DFT results

crystal  case  functional  remark  (-3/-4) charge transition level above the a-GeO2 VBM [eV]  conduction band minimum of amorphous GeO2 minus the (-3/-4) charge transition level [eV]
Ge monovacancy near the interface between GeO2 and Ge(001)  8.4 Å into Ge from interface 2, 4-fold Ge-coordinated site  DFT-HSE06  one site in one model; one charge is only metastable; not converged with the cell's size; this method missed its lab check  4.11  1.08